compound	functional	remark	ΔE of reaction with adsorbates at infinite separation [eV]
reaction Ru(C2H5)Cp(CO)2* → RuCp(CO)2* + C2H5* on Ru(10-11)	rev-vdW-DF2	this method puts whole depositions too far uphill	-1.48